According to r2SCAN, Co1 Cr2 Se4 in C2/m (at 600 K) has an ω at 50% κph accumulation of 58 1/cm and an ω at 90% κph accumulation of 135 1/cm.